a free-standing (001) slab of polar orthorhombic (Pca21) ZrO2 with 6 cation layers (polar axis c, with 1 × (O²⁻ added on the positive face and O²⁻ taken off on the negative face) per 27 Å² cell, faces named by its polarization as cut) was studied in HSE06 on r2SCAN+rVV10 geometries (remark: not checked against measurements; the film left that phase as it relaxed, and what it became depends on the search; rough, as the bare film leaves this phase), where its energy change from the bare film (per pair of charges put on the faces, negative if favorable) equals 0.024 eV. a free-standing (001) slab of polar orthorhombic (Pca21) Hf0.5Zr0.5O2 with 6 cation layers (polar axis c, Hf and Zr in alternate planes, at -3% biaxial strain, with 1 × (OH⁻ added on the positive face and H⁺ added on the negative face) per 25 Å² cell) was studied in PBEsol on r2SCAN+rVV10 geometries (remark: not checked against measurements; rough, as the bare film leaves this phase), where its energy change from the bare film (per pair of charges put on the faces, taking up H2O, negative if favorable) equals -0.633 eV. Within one-shot HSE06 on r2SCAN+rVV10 orbitals and geometries, a free-standing (111) slab of polar orthorhombic (Pca21) HfO2 with 5 cation layers (polar axis c, with 6 H2O taken up on each face per 45 Å² cell) (remark: the same calculation in r2SCAN+rVV10 missed its lab check; includes the effect of the field from its faces' net charge) is found to have an energy change from the bare film (per H2O taken up, negative if favorable) of -0.830 eV.